| crystal | system | functional | result |
|---|---|---|---|
| wz-GaN with a cation-site Y concentration of 33.3% | (0001) thin film, in-plane biaxial strain +3%, one Ga32Y16N48 quasirandom supercell, homogeneous ferroelectric switching along the path through the planar h-BN-like configuration | r2SCAN+rVV10 | transition-state cell volume normalised by the number of cation sites 25.88 Å3; axial ratio c/a at the transition state 1.395; calculated band-gap energy (at the transition state) 1.60 eV |
| zinc- and titanium-codoped wurtzite Al0.67Sc0.33N, with 4.17% and 4.17% of cation sites occupied, respectively | stress-free, Al28Sc16Ti2Zn2N48 SQS supercell, one configuration | r2SCAN+rVV10 | cell volume normalized per cation site 23.26 Å3; c/a 1.524; mean wurtzite internal parameter u 0.3963 |
| wurtzite GaN with Sc on 50% of the cation sites, with the dopants confined to every second basal plane | stress-free, Ga24Sc24N48 cell, uniform polarization reversal through the layered hexagonal structure | r2SCAN+rVV10 | transition-state cell volume normalised by the number of cation sites 24.28 Å3; axial ratio c/a at the transition state 1.264; calculated band-gap energy (at the transition state) 0.84 eV |
| monoclinic P21/c HfO2 with 6.25% cation-site Y doping and 1.56% of O sites vacant for charge compensation | epitaxial constraint: polar phase (001), biaxial strain +3%, orientation of lowest energy for this phase, 1 SQS, Hf30Y2O63 | r2SCAN+rVV10 | cell volume normalized per cation site 35.18 Å3; in-plane film stress, averaged over the two in-plane directions (tensile > 0) 3.8 GPa |
| wurtzite-type AlN doped with beryllium on 8.33% of the cation sites and oxygen on 8.33% of the anion sites | zero pressure, single Al44Be4N44O4 SQS realization, lowest switching path found with all atoms free to move independently, 48 f.u. | r2SCAN+rVV10 | transition-state cell volume normalised by the number of cation sites 20.76 Å3; axial ratio c/a at the transition state 1.608; calculated band-gap energy (at the transition state) 4.33 eV |
| wurtzite GaN with B on 8.33% of the cation sites | (0001) film at -1% biaxial strain, one quasi-random Ga44B4N48 cell, lowest unconstrained path found for polarization reversal in 48 formula units | r2SCAN+rVV10 | transition-state cell volume normalised by the number of cation sites 21.73 Å3; axial ratio c/a at the transition state 1.695; calculated band-gap energy (at the transition state) 2.32 eV |
| Pca21-phase ZrO2 doped with 12.5% Al and 6.25% Ti (cation-site basis) and containing 3.12% compensating O vacancies (O-site basis) | stress-free, Zr26Al4Ti2O62 SQS supercell, one configuration | r2SCAN+rVV10 | cell volume normalized per cation site 33.27 Å3; mean polar displacement of the anions from their fluorite sites 0.156 Å |
| zinc- and silicon-codoped wurtzite AlN, with 8.33% and 8.33% of cation sites occupied, respectively | (0001) film, εxx = εyy = -1%, single SQS cell (Al40Zn4Si4N48) | r2SCAN+rVV10 | cell volume normalized per cation site 20.47 Å3; c/a 1.634; mean wurtzite internal parameter u 0.3779; in-plane film stress, averaged over the two in-plane directions (tensile > 0) -5.0 GPa |
| polar orthorhombic (Pca21) ZrO2 with Ca on 3.12% of the cation sites and compensating vacancies on 1.56% of the O sites | stress-free, one quasi-random Zr31CaO63 cell, uniform polarization reversal with the polar and spacer layers swapping roles | r2SCAN+rVV10 | transition-state cell volume normalised by the number of cation sites 34.15 Å3; calculated band-gap energy (at the transition state) 4.16 eV |
| wurtzite GaN with Sc on 25% of the cation sites | (0001) film at +3% biaxial strain, one quasi-random Ga36Sc12N48 cell, lowest unconstrained path found for polarization reversal in 48 formula units | r2SCAN+rVV10 | transition-state cell volume normalised by the number of cation sites 24.78 Å3; axial ratio c/a at the transition state 1.502; calculated band-gap energy (at the transition state) 2.17 eV |
| monoclinic P21/c ZrO2 with 6.25% cation-site Y doping and 1.56% of O sites vacant for charge compensation | epitaxial constraint: polar phase (001), biaxial strain -1%, orientation of lowest energy for this phase, 1 SQS, Zr30Y2O63 | r2SCAN+rVV10 | cell volume normalized per cation site 34.81 Å3; in-plane film stress, averaged over the two in-plane directions (tensile > 0) -5.3 GPa |
| monoclinic (P21/c) Hf0.5Zr0.5O2 with Ce on 6.25% of the cation sites | clamped to the polar phase's (111) plane at +3% biaxial strain, in its own lowest orientation, one quasi-random Hf15Zr15Ce2O64 cell | r2SCAN+rVV10 | cell volume normalized per cation site 34.49 Å3; in-plane film stress, averaged over the two in-plane directions (tensile > 0) 1.0 GPa |
| polar orthorhombic (Pca21) Hf0.5Zr0.5O2 with Mg on 3.12% of the cation sites and compensating vacancies on 1.56% of the O sites | epitaxial constraint: polar phase (111), biaxial strain +3%, orientation of lowest energy for this phase, 1 SQS, Zr16Hf15MgO63 | r2SCAN+rVV10 | cell volume normalized per cation site 34.62 Å3; in-plane film stress, averaged over the two in-plane directions (tensile > 0) 8.8 GPa |
| polar orthorhombic (Pca21) HfO2 with Sr on 3.12% of the cation sites and compensating vacancies on 1.56% of the O sites | (111) layer, -3% biaxial strain, one quasi-random Hf31SrO63 structure, lowest polarization-inversion path found with no constraint on the path, 32 formula units | r2SCAN+rVV10 | transition-state cell volume normalised by the number of cation sites 32.27 Å3; calculated band-gap energy (at the transition state) 4.18 eV |
| antipolar orthorhombic (Pbca) HfO2 with Ce on 25% of the cation sites | stress-free, one quasi-random Hf24Ce8O64 cell | r2SCAN+rVV10 | cell volume normalized per cation site 34.97 Å3 |
| tetragonal (P42/nmc) Hf0.5Zr0.5O2 with Sc on 6.25% of the cation sites and compensating vacancies on 1.56% of the O sites | clamped to the polar phase's (111) plane at 0% biaxial strain, in its own lowest orientation, one quasi-random Hf15Zr15Sc2O63 cell | r2SCAN+rVV10 | cell volume normalized per cation site 33.15 Å3; in-plane film stress, averaged over the two in-plane directions (tensile > 0) 0.0 GPa |